compound & case & method & remark & ¹⁷O quadrupole coupling constant (C_Q) [MHz] \\
\hline
a-InGaZnO$_{4}$ (low density, 5.53 g/cc) & O atom (bonded to 1 Ga and 2 Zn at 1.77 to 1.94 Å), defect-free, melt-quenched sample 2 & r2SCAN with semicore states & such values missed their lab check; a learned potential made the glass; the sign means little, as η is near 1 & -3.76 \\